Calculations on bis(2,4-dimethylpentadienyl)ruthenium adsorbed on β-Si3N4(0001) with 6.0 OH/nm² and 6.0 NH/nm² (1.50 nm² surface unit cell) with transition-state theory on HSE06-D3(BJ)//r2SCAN+rVV10 (remark: not checked against measurements; the slab has a lower form) yield a Arrhenius activation energy of molecular desorption (250 °C) of 0.83 eV, a log10 of the rate constant of molecular desorption in s⁻¹ (150 °C) of 7.8, a log10 of the rate constant of molecular desorption in s⁻¹ (250 °C) of 9.7, a log10 of the rate constant of molecular desorption in s⁻¹ (350 °C) of 11.0 and a log10 of the rate constant of molecular desorption in s⁻¹ (450 °C) of 11.9.

Calculations on tricarbonyl(1,3-cyclohexadiene)ruthenium adsorbed on a full inhibitor layer of butylphosphonic acid (bound by BuPO3H2 + OH* → PC4H10O3* + H2O; 3.4 per nm²), less one molecule per cell, on amorphous SiO2 with 4.1×10¹⁴ OH/cm² (1.45 nm² surface unit cell) with transition-state theory on HSE06-D3(BJ)//r2SCAN+rVV10 (remark: not checked against measurements; one patch of a glass that a learned potential made; the slab has a lower form; with estimated vibrations) yield a Arrhenius activation energy of molecular desorption (250 °C) of 0.75 eV, a log10 of the rate constant of molecular desorption in s⁻¹ (150 °C) of 9.1, a log10 of the rate constant of molecular desorption in s⁻¹ (250 °C) of 10.9 and a log10 of the rate constant of molecular desorption in s⁻¹ (350 °C) of 12.0.

Calculations on H2O adsorbed on a full inhibitor layer of (diethylamino)trimethylsilane (bound by SiMe3(NEt2) + H* → SiC3H9* + C4H11N; 2.5 per nm²) on amorphous HfO2 with 6.7 OH per nm² (1.19 nm² cell) with transition-state theory on HSE06-D3(BJ)//r2SCAN+rVV10 (remark: r2SCAN+rVV10 missed its lab check on layers' densities and losses; one patch of a glass that a learned potential made) yield a Arrhenius activation energy of molecular desorption (250 °C) of 0.68 eV, a log10 of the rate constant of molecular desorption in s⁻¹ (150 °C) of 7.8, a log10 of the rate constant of molecular desorption in s⁻¹ (250 °C) of 9.3, a log10 of the rate constant of molecular desorption in s⁻¹ (350 °C) of 10.4 and a log10 of the rate constant of molecular desorption in s⁻¹ (450 °C) of 11.1.

Calculations on dichlorobis(cyclopentadienyl)hafnium adsorbed on bare Ru(0001) surface (1.01 nm² surface unit cell) with transition-state theory on rev-vdW-DF2//r2SCAN+rVV10 (remark: this method missed its lab check on desorption) yield a Arrhenius activation energy of molecular desorption (250 °C) of 1.63 eV, a log10 of the rate constant of molecular desorption in s⁻¹ (150 °C) of -1.2, a log10 of the rate constant of molecular desorption in s⁻¹ (250 °C) of 2.6, a log10 of the rate constant of molecular desorption in s⁻¹ (350 °C) of 5.1 and a log10 of the rate constant of molecular desorption in s⁻¹ (450 °C) of 6.8.